Simulation summary

According to r2SCAN meta-GGA, TiMo5Ir2 (P-4m2, no. 115) has a volume per atom of 15.4 A^3/atom.
According to r2SCAN meta-GGA, HfZrTaO6 (I4mm, no. 107) has a volume per atom of 10.6 A^3/atom.